{"formula": "La2Ir2O7", "sg": "Fd-3m", "case": "N substituting for O (next to 4 La), 1 in 28", "xc": "DFT-PBEsol", "electronic density of states near the Fermi level (within about 0.4 eV) [states/eV per atom]": 0.412}
{"formula": "orthorhombic SrCuO2", "xc": "WC", "electronic density of states near the Fermi level (within about 0.4 eV) [states/eV per atom]": 0.163}
{"formula": "VWO5", "sg": "P1", "xc": "DFT-PBEsol", "electronic density of states near the Fermi level (within about 0.4 eV) [states/eV per atom]": 0.256, "spin polarisation of the electronic states near the Fermi level [%]": 72.33, "largest on-site spin moment [μB]": 0.692}
{"formula": "Si4Sn3Ge", "sg": "P-43m", "case": "neutral Si antisite on the Ge site, 32-atom supercell", "xc": "DFT (LDA)", "electronic density of states near the Fermi level (within about 0.4 eV) [states/eV per atom]": 0.031}
{"formula": "Ti2C", "sg": "P-3m1", "case": "neutral C self-interstitial, 27-atom supercell", "xc": "DFT (r2SCAN)", "electronic density of states near the Fermi level (within about 0.4 eV) [states/eV per atom]": 0.643}
{"formula": "Pt2Ag3", "sg": "R-3m", "case": "Zn substitutional on Ag (next to 6 Ag and 6 Pt), substitution level 1/21", "xc": "BEEF-vdW", "electronic density of states near the Fermi level (within about 0.4 eV) [states/eV per atom]": 0.397}
{"formula": "Ru2CuAl3", "sg": "P4/nmm", "case": "neutral B in an interstitial position, 24-atom supercell", "xc": "OFR2", "electronic density of states near the Fermi level (within about 0.4 eV) [states/eV per atom]": 0.359}
{"formula": "RePt3Fe4", "sg": "Fmm2", "xc": "DFT (r2SCAN)", "remark": "not the ground state; doubtful", "electronic density of states near the Fermi level (within about 0.4 eV) [states/eV per atom]": 0.884, "spin polarisation of the electronic states near the Fermi level [%]": -19.50, "largest on-site spin moment [μB]": 2.715}
{"formula": "CaPd6Cu6", "sg": "C2/m", "case": "neutral Pd antisite on the Cu site (site 2 of 2), 26-atom supercell", "xc": "HISS", "remark": "doubtful: the average over energy may be far from the value at the Fermi level itself, and can even change the other way", "electronic density of states near the Fermi level (within about 0.4 eV) [states/eV per atom]": 0.199}
{"formula": "YAuBi2", "sg": "P4/mmm", "case": "Sn substitutional on Bi, substitution level 1/16", "xc": "DFT-PBEsol", "electronic density of states near the Fermi level (within about 0.4 eV) [states/eV per atom]": 0.467}
{"formula": "Ca2AgGa3Al4", "sg": "P-4m2", "xc": "DFT (LDA)", "electronic density of states near the Fermi level (within about 0.4 eV) [states/eV per atom]": 0.285}
{"formula": "NiAl7", "sg": "Fm-3m", "case": "Zn substitutional on Al (next to 12 Al), substitution level 1/28", "xc": "DFT (r2SCAN)", "electronic density of states near the Fermi level (within about 0.4 eV) [states/eV per atom]": 0.421}
{"formula": "AuAl", "sg": "Pnma", "case": "Zn substituting for Al, 25% Zn", "xc": "DFT-PBEsol", "electronic density of states near the Fermi level (within about 0.4 eV) [states/eV per atom]": 0.227}
{"formula": "beta-Mn-type Mo3Al2C", "case": "W substitutional on Mo, substitution level 1/12", "xc": "rev-vdW-DF2", "electronic density of states near the Fermi level (within about 0.4 eV) [states/eV per atom]": 0.668}
{"formula": "Sr3NiAl3Ge2", "sg": "P31m", "case": "neutral vacant Ge site, 27-atom supercell", "xc": "mBEEF", "electronic density of states near the Fermi level (within about 0.4 eV) [states/eV per atom]": 0.398}
{"formula": "BaRh3Ge2", "sg": "P6/mmm", "xc": "vdW-DF3-opt1", "electronic density of states near the Fermi level (within about 0.4 eV) [states/eV per atom]": 0.364}
{"formula": "PdZrMoSe6", "sg": "Cm", "case": "neutral Pd self-interstitial, 27-atom supercell", "xc": "hybrid DFT (HSE06)", "electronic density of states near the Fermi level (within about 0.4 eV) [states/eV per atom]": 0.228}
{"formula": "Sc5CSe4", "sg": "I4/m", "case": "neutral Sc self-interstitial, 30-atom supercell", "xc": "AM05", "electronic density of states near the Fermi level (within about 0.4 eV) [states/eV per atom]": 0.484}
{"formula": "Ti2V2C3N", "sg": "R-3m", "case": "Sn substitutional on vanadium, substitution level 1/8", "xc": "DFT (LDA)", "electronic density of states near the Fermi level (within about 0.4 eV) [states/eV per atom]": 0.446}
{"formula": "ZrTiPd14", "sg": "P4/mmm", "case": "neutral Pd vacancy (site 2 of 5), 32-atom cell", "xc": "HSEsol", "electronic density of states near the Fermi level (within about 0.4 eV) [states/eV per atom]": 0.639}
{"formula": "MgScIrPt", "sg": "P4mm", "case": "neutral vacant Mg site, 32-atom supercell", "xc": "hybrid DFT (HSE06)", "electronic density of states near the Fermi level (within about 0.4 eV) [states/eV per atom]": 0.218}
{"formula": "Sr2Rh4Sn3Sb", "sg": "P-4m2", "case": "neutral vacant Sn site (4-fold site), 30-atom supercell", "xc": "DFT-PBEsol", "electronic density of states near the Fermi level (within about 0.4 eV) [states/eV per atom]": 0.585}
{"formula": "Fe4Pt5Ni", "sg": "P4/mmm", "xc": "DFT-PBEsol", "electronic density of states near the Fermi level (within about 0.4 eV) [states/eV per atom]": 0.983, "spin polarisation of the electronic states near the Fermi level [%]": -23.83, "largest on-site spin moment [μB]": 2.902}
{"formula": "Mn2FeCo", "sg": "I4/mmm", "xc": "DFT-PBEsol", "remark": "doubtful: the cells may be in different spin or electronic states, so their differences needn't come from the stated change", "electronic density of states near the Fermi level (within about 0.4 eV) [states/eV per atom]": 1.259, "spin polarisation of the electronic states near the Fermi level [%]": 22.23, "largest on-site spin moment [μB]": 1.142}
{"formula": "Sc3ZrO", "sg": "Pm-3m", "case": "neutral Sc vacancy, 40-atom cell", "xc": "HISS", "electronic density of states near the Fermi level (within about 0.4 eV) [states/eV per atom]": 1.048}
{"formula": "TiMoGa", "sg": "I4mm", "case": "Zn substitutional on Ga, substitution level 1/9", "xc": "DFT-PBEsol", "electronic density of states near the Fermi level (within about 0.4 eV) [states/eV per atom]": 0.940}
{"formula": "Fe2B2O5", "sg": "P-1", "case": "Ge substitutional on B (site 1 of 2), substitution level 1/8", "xc": "DFT (r2SCAN)", "electronic density of states near the Fermi level (within about 0.4 eV) [states/eV per atom]": 0.184, "spin polarisation of the electronic states near the Fermi level [%]": -99.99, "M_tot per cell [μB]": 33, "largest on-site spin moment [μB]": 3.687}
{"formula": "MnFe2CoNi6", "sg": "P2_1/m", "xc": "DFT-PBEsol", "electronic density of states near the Fermi level (within about 0.4 eV) [states/eV per atom]": 0.936, "spin polarisation of the electronic states near the Fermi level [%]": -31.36, "largest on-site spin moment [μB]": 3.106, "formation energy referenced to the P21/m phases of MnFe3Ni6 and MnCo3Ni6 [meV per atom]": -11.88}
{"formula": "Cr4InGeC2", "sg": "P-6m2", "xc": "DFT-PBEsol", "electronic density of states near the Fermi level (within about 0.4 eV) [states/eV per atom]": 0.972}
{"formula": "FeN4", "sg": "P-1", "case": "C substituting for N (3-fold site), 1 in 28", "xc": "hybrid DFT (HSE06)", "remark": "doubtful: the cell isn't fully relaxed", "electronic density of states near the Fermi level (within about 0.4 eV) [states/eV per atom]": 0.014, "M_tot per cell [μB]": 1, "largest on-site spin moment [μB]": 1.061}
{"formula": "L12-ordered Au3Cu", "case": "Pd substitutional on Cu, x_Pd = 25%", "xc": "DFT-PBEsol", "electronic density of states near the Fermi level (within about 0.4 eV) [states/eV per atom]": 0.307}
{"formula": "Ti3FeAl3Si2", "sg": "P31m", "case": "Ga substitutional on Si, substitution level 1/6", "xc": "hybrid DFT (HSE06)", "remark": "doubtful: the cell isn't fully relaxed", "electronic density of states near the Fermi level (within about 0.4 eV) [states/eV per atom]": 0.420}